DFT results

According to r2SCAN, the (100) surface of Cu2InFeSe4 (I-42m) (14.1 Å film) has a net magnetic moment μ of 0.52 μ_B/atom.
According to TASK, GaMnLa3S7 (#173) (remark: not the ground state) has a net magnetic moment μ of 0.42 μ_B/atom.